At the GGA-PBEsol level, MgAg<sub>2</sub>SiTe<sub>4</sub> in I-42m shows a lowest optical-branch frequency at the BZ center (negative for an imaginary mode) of 29.50 1/cm.

At the r²SCAN level, Ca<sub>2</sub>HgSSe<sub>2</sub> in Cmc2<sub>1</sub> shows a m<sub>h</sub>* (harmonic average over directions) of 0.973 m0.

At the HSE level, Nb2Pt in I4/mcm (remark: without LO-TO splitting) shows a highest Γ-point phonon frequency of 274 1/cm.

At the GGA-PBEsol level, Mg<sub>8</sub>Cu<sub>2</sub>AlZn in P422 (-0.5% uniaxial strain along [001]) (remark: without LO-TO splitting) shows a highest Γ-point phonon frequency of 304 1/cm.

According to HSE12s, Ga4AlP2Sb3 in Cm has a m<sub>h</sub>* (harmonic average over directions) of 0.164 m0.

According to PET-MAD-S 1.6+D3(BJ) (machine-learned potential), LiNbIrIn in F-43m has a lowest optical-branch frequency at the BZ center (negative for an imaginary mode) of 172.0 1/cm, a Tr(κ<sub>L</sub>)/3 at room temperature of 8.099 W/mK and an orientation-averaged phonon thermal conductivity at room temperature for isotopically pure material of 8.127 W/mK.

According to mBEEF, Ta<sub>2</sub>TiB<sub>6</sub> in P6/mmm has a DOS within ~0.2 eV of E<sub>F</sub> of 0.242 states/eV per atom.

At the HSE level, Cs<sub>2</sub>InScS<sub>4</sub> in P-3m1 (remark: without LO-TO splitting) shows a highest Γ-point phonon frequency of 347 1/cm.